First-principles data

Within r2SCAN, Be4CN4 (space group P-43m) is found to have a magnetic moment per atom of 0.0 μB per atom.